compound; symmetry; case; theory; remark; result
intermetallic YbPb3; Pm-3m; (111) surface, 11.1 Å thick; PBEsol; -; work function φ 3.70 eV
A15 Nb3Ge; -; K substituting for Nb (KNb), substitution level 1/24; r²SCAN; -; electronic density of states near the Fermi level (within about 0.4 eV) 0.863 states/eV per atom
intermetallic ScCoZn; P31m; neutral Co on the Zn site (CoZn), 27-atom simulation cell, with respect to the elemental phases; r²SCAN; doubtful; formation enthalpy -0.41 eV
MgCd2STe2; Imm2; (010) surface, 19.9 Å thick; PET-OMat-S+D3(BJ) (machine-learned potential); -; surface formation energy 0.38 J/m2
intermetallic KAu3Sn3; Pmmn; -; HSE12s; -; calculated E_g 0.00 eV
intermetallic Ba2Sr7; P-3m1; (10-10) surface, 11.6 Å thick; r2SCAN+D3(BJ)+SOC; -; work function φ 2.41 eV
intermetallic Fe5GaAl2; I4/mmm; neutral missing Al atom (VAl), 32-atom simulation cell, with respect to the elemental phases; BEEF-vdW; doubtful: it includes the strain energy of another functional's geometry; formation enthalpy 2.29 eV
intermetallic VPd5Cu4; P4/mmm; (110) surface, 8.5 Å thick; HSE06; -; magnetic moment 0.28 Bohr magnetons per atom
BiInTe3 (bismuth indium telluride); P2_1/m; two-dimensional structure, number of layers: 1; r2SCAN+D3(BJ); -; E_vac − E_VBM 5.35 eV
intermetallic Gd2Au2Sn; P4/mbm; -; BEEF-vdW; -; "electronic density of states near the Fermi level (within about 0.4 eV) 1.280 states/eV per atom; spin polarization ratio near the Fermi energy -61.63 %; largest single-site spin moment (m_max) 6.755 Bohr magnetons"
Cs2SeF2Cl4; I4/mmm; neutral Cl self-interstitial (Cl_i), supercell size: 36 atoms; r²SCAN; -; greatest distance moved by any host atom 0.063 Å
Ca3STe2; P-3m1; neutral interstitial O (O_i), 24-atom simulation cell, with respect to the elemental phases; HSE06; doubtful: it includes the strain energy of another functional's geometry; formation enthalpy -0.89 eV
intermetallic Mg3RhCu2; P-3m1; -; PET-OMAD-S (machine-learned potential); -; "Hill-averaged shear modulus G_H 29.45 GPa; isotropic Young's modulus in the Voigt–Reuss–Hill (VRH) scheme 79.33 GPa; elastic modulus C11 157.0 GPa; elastic modulus C12 63.89 GPa; elastic modulus C13 43.35 GPa; elastic modulus C33 163.3 GPa"
intermetallic VCr8; I4/mmm; (100) surface, 4.2 Å thick; r2SCAN+rVV10; doubtful; magnetic moment 1.72 Bohr magnetons per atom
intermetallic Ti3NbAl12; Im-3m; -; r²SCAN; -; formation energy -0.39 eV/atom
Ni5Si3 (nickel silicide); P6_3/mcm; -; r2SCAN-L; -; electronic density of states near the Fermi level (within about 0.4 eV) 0.371 states/eV per atom